Simulation summary

## ordered Hf0.5Zr0.5CuGa [P-6m2], P-6m2-type order, 75% pairs of dissimilar atoms
PBEsol results
average DOS within approximately ±0.4 eV of the Fermi level: 0.524 states/eV per atom

## MoTiV2S8 [Pmm2]
optB86b-vdW results
average DOS within approximately ±0.4 eV of the Fermi level: 0.521 states/eV per atom
spin polarization near the Fermi level: 16.07 %
largest on-site spin moment: 0.760 Bohr magnetons

## GaHf4O8 [F-43m], -1.5% equibiaxial strain in (001)
HSE06 results
remark: doubtful: the cells may be in different spin or electronic states, so their differences needn't come from the stated change
average DOS within approximately ±0.4 eV of the Fermi level: 0.175 states/eV per atom
strain energy Es: 1.841 meV per atom
half-trace of the in-plane stress tensor (compression negative): -0.792 GPa

## Nb2MoReSe8 [P3m1]
r2SCAN+rVV10 results
average DOS within approximately ±0.4 eV of the Fermi level: 0.509 states/eV per atom

## orthorhombic Cr2B, ε_[100] = +4.5%, uniaxial
PBEsol results
remark: doubtful: the average over energy may be far from the value at the Fermi level itself, and can even change the other way
average DOS within approximately ±0.4 eV of the Fermi level: 0.829 states/eV per atom

## MgZn2Au8 [C2/m]
PBEsol results
average DOS within approximately ±0.4 eV of the Fermi level: 0.250 states/eV per atom
arithmetic mean of the Voigt and Reuss shear moduli: 33.92 GPa
E_VRH: 94.40 GPa
ν_VRH: 0.392
longitudinal wave velocity of the polycrystalline aggregate: 3.459 km/s
transverse acoustic velocity vT in polycrystalline form: 1.460 km/s

## MgTiRh4Zn2 [P4/mmm], P4/mmm order with 33% unlike pairs
r2SCAN results
average DOS within approximately ±0.4 eV of the Fermi level: 0.343 states/eV per atom
energy relative to the P4/mmm ordering with 100% unlike pairs: 9.706 meV per atom

## C8H6N2O2Te4 [P-1]
r2SCAN+D4 results
average DOS within approximately ±0.4 eV of the Fermi level: 0.088 states/eV per atom